First-principles data

indium zinc oxide (amorphous, 1 In per 5 Zn), Zn atom (bonded to 4 O; 3.62 Å from the defect) at an O vacancy (charge 0; the missing O was bonded to 4 Zn; nearest metals Zn at 1.4 Å, Zn at 1.7 Å, Zn at 2.1 Å, Zn at 2.5 Å and Zn at 3.6 Å) by HSE06 on r2SCAN geometries (remark: such values missed their lab check; a learned potential made the glass) -> ⁶⁷Zn quadrupole coupling C_Q (eQV_zz/h) 19.0 MHz